Simulation summary

With DFT (PBEsol), we obtain for RbNa$_2$AgO$_2$ [Pnnm] a shear modulus (Hill average) of 17.71 GPa, a Young's modulus (Hill average) of 45.17 GPa, a Poisson's ratio (Hill average) of 0.275, a longitudinal speed of sound in a polycrystal of 3.786 km/s and a transverse speed of sound in a polycrystal of 2.108 km/s.

Calculations on ordered ScTe$_{0.5}$S$_{0.5}$ [R3m] (+1% biaxial strain in the (11-20) plane) with r2SCAN meta-GGA yield a lattice constant c of 20.37 Å, a density of 4.841 g/cm³, a mean distance to the nearest neighbour of 2.682 Å, a shortest distance from S to its first shell of neighbours of 2.571 Å, a longest distance from S to its first shell of neighbours of 2.649 Å and a strain normal to the (11-20) plane of -0.620 %.

With DFT (PBEsol), we obtain for ordered Nb$_3$Te$_{0.5}$Se$_{0.5}$ [Pm-3] a density of states within about 0.4 eV of the Fermi level of 0.560 states/eV per atom, a shear modulus (Hill average) of 88.19 GPa, a Young's modulus (Hill average) of 227.8 GPa, a highest zone-centre vibration of the computed cell of 279.4 cm⁻¹, an energy of mixing from Nb3Te and Nb3Se in the Pm-3n structure of 17.12 meV/atom and a Poisson's ratio (Hill average) of 0.291.

Calculations on Fe3GaSb2 [P6/mmm] with MACE-MPA-0 (machine-learned potential) yield an elastic constant C44 of 60.44 GPa, a highest zone-centre vibration of the computed cell of 233.8 cm⁻¹, a Poisson's ratio (Hill average) of 0.273, a longitudinal speed of sound in a polycrystal of 4.839 km/s, a transverse speed of sound in a polycrystal of 2.705 km/s and an elastic Debye temperature of 349.4 K.

Calculations on In$_2$Al$_4$P$_5$As [P3m1] with GFN1-xTB (tight binding) (remark: without LO-TO splitting) yield a top optical phonon of 428 cm⁻¹.

With DFT (PBEsol), we obtain for NaPt$_3$B [P6/mmm] a resistivity from phonons at 300 K (in the basal plane) of 8.948 μΩ cm, a resistivity from phonons at 300 K (along c) of 6.295 μΩ cm, an electron-phonon coupling constant λ of 0.213 and an electrons' mean free path at 300 K of 17.17 nm.

Calculations on ordered NaMgAs$_{0.5}$Sb$_{0.5}$ [P4mm] with PET-OMat-S (machine-learned potential) (remark: without LO-TO splitting) yield a top optical phonon of 284 cm⁻¹.

With rVV10, we obtain for Na$_3$Sr$_3$AsSb$_2$ [P-62m] (on the lattice of Na3Ba3AsSb2) a lowest optical phonon at the zone centre (negative if imaginary) of 62.37 cm⁻¹.

Calculations on AgCd$_2$InS$_4$ [I-42m] (on the lattice of AgZn2InS4) with HSE06 hybrid DFT yield a computed smallest direct gap of 2.043 eV.

Calculations on SrPdMnSi$_2$ [F222] with DFT (PBEsol) yield a density of states within about 0.4 eV of the Fermi level of 0.679 states/eV per atom, a spin polarisation near the Fermi level of -3.23 %, a highest zone-centre vibration of the computed cell of 329.2 cm⁻¹ and a largest spin moment on one atom of 2.652 μB.

With SevenNet-0 (machine-learned potential), we obtain for AgAl$_2$O$_3$I [Cm] (remark: doubtful: it relaxed to a cell whose proportions differ from the given one's by over 8%) an energy of formation of -1.92 eV per atom.

With r2SCAN meta-GGA, we obtain for NaHSe [Cc] a highest zone-centre vibration of the computed cell of 2377 cm⁻¹.

With HSE06 hybrid DFT, we obtain for AgCu3O2 [P2] a computed band gap of 1.71 eV.

With DFT (PBEsol), we obtain for BaSrCaAs2 [Cmc21] a transverse speed of sound in a polycrystal of 2.043 km/s and an elastic Debye temperature of 212.0 K.

With DFT (PBEsol), we obtain for Rh7In [Fm-3m] a volume of 14.1 Å³ per atom.

With r2SCAN meta-GGA, we obtain for ordered MgSe$_{0.4}$Te$_{0.6}$ [I-4m2] (on the lattice of Mg5S2Te3) a lowest optical phonon at the zone centre (negative if imaginary) of 39.54 cm⁻¹, a mean electronic relative permittivity of 4.784, a long-wavelength refractive index (mean over directions) of 2.187 and a birefringence (extraordinary less ordinary index) of -0.002.

With HSE06 hybrid DFT, we obtain for Ba1 Ni1 O3 [P63mc] a computed smallest direct gap of 3.214 eV.

Calculations on Be$_3$ZnS$_2$Se$_2$ [R3m] with HSE06 hybrid DFT yield a computed band gap of 2.73 eV.

Calculations on CsSnTeS$_2$ [P1] with HSE06 hybrid DFT yield a computed band gap of 2.15 eV.

With HSE06 hybrid DFT, we obtain for ordered Hf$_{0.5}$Zr$_{0.5}$Ta$_2$ [F-43m] a volume of 20.1 Å³ per atom.

Calculations on AlIn$_3$NP$_3$ [Cm] (+3.6% shear strain between [100] and [010]) with HSE06 hybrid DFT yield a computed band gap of 0.48 eV.

Calculations on Pt$_2$Ag$_3$ [R-3m] with DFT-LDA yield a density of states within about 0.2 eV of the Fermi level of 0.387 states/eV per atom.

With SevenNet-l3i5 (machine-learned potential), we obtain for Sc$_2$CAs [P6$_3$/mmc] (remark: without LO-TO splitting) a top optical phonon of 604 cm⁻¹.

With DFT (PBEsol), we obtain for TiCd$_2$Sn [P4/mmm] (on the lattice of TiAu2Sn) a resistivity at 300 K of 8.6 μΩ cm.